When a Ga atom (bonded to 5 O at 1.86 to 2.08 Å) in a-InGaZnO₄ (cooling rate 270 K/ps) (sample 1, generated by quenching, no defect introduced) is calculated with HSE06 on r2SCAN geometries (remark: such values missed their lab check; a learned potential made the glass), the C_Q(⁷¹Ga) is 17.2 MHz.